Computed values

Compound; Symmetry; System; Functional; Computed E_gap [eV]; measured
orthorhombic Ti2PbBaO6; #25; -; vdW-DF-cx; 2.13; -
trigonal Zr6N6TeS2; #162; -; PBEsol; 0.25; -
cubic perovskite NbBaO3; #221; +2% biaxial strain in the (110) plane, other dimensions held; PBEsol+DMFT; 0.00; -
trigonal SnGeO3; #162; -; rev-vdW-DF2; 0.86; -
V2MoO8; Cmm2; -; PBEsol+U; 1.20; -
monoclinic Si2CGe; #8; +1.5% biaxial strain in the (001) plane; LAK; 0.00; -
monoclinic TiS3; #11; -; LC-ωPBE; 5.84; band gap 1.3 eV
Hg2Zn4S3Se3; P3m1; -; HSE06; 1.52; -
Al; Fm-3m; +1.12% shear strain between [001] and [110]; r2SCAN; 0.00; unstrained Al (Fm-3m): band gap 0 eV (a metal, no gap)
trigonal MnSrNa2P2O8; #164; on the lattice of Na2BaMnP2O8; HSE06; 5.33; -
tetragonal Sc2Na2As2O; #139; -; TPSS; 0.00; -
tetragonal AlCo8; #139; -; PBEsol; 0.00; -